Simulation summary

| Crystal | Space group | Functional | Computed E_g [eV] |
|---|---|---|---|
| LaRuGeF | P4/nmm | HSE | 0.0 |
| In2IrRh | Fm-3m, cubic | HSE | 0.0 |
| La2NiRuB2N2 | P-4m2 | r²SCAN | 0.0 |
| La3PSe2 | P-3m1, trigonal | HSE | 0.0 |
| Fe2As3S | Pm, monoclinic | HSE | 0.0 |
| RuLaH5 | P21/m, monoclinic | HSE | 0.0 |
| RbN5 | Pmmn, orthorhombic | HSE | 4.4 |
| Ga2Cu2CaSr | P-3m1, trigonal | r²SCAN | 0.0 |
| HgGa2Po4 | I-4 | HSE | 0.4 |
| ZnN3H8Br | P21/c, monoclinic | HSE | 5.2 |
| Cs2SiH4F2 | C2/m | HSE | 4.5 |
| NaCrCO7S | P21, monoclinic | HSE | 4.9 |